Computed values

Formula & Symmetry & Theory & C$_{abs}$/V of a small sphere in water (400–700 nm) [μm²/μm³] & C$_{abs}$/V of a small sphere in water (700–1350 nm) [μm²/μm³] \\
\hline
Al3 Nb2 Ru1 & P6$_{3}$/mmc, No. 194 & r²SCAN & 13 & 4.7 \\